Computed values

## InAg3Au(11-20) (R3m, #160), d_slab = 8.9 Å
r2SCAN results
work function: 4.2 eV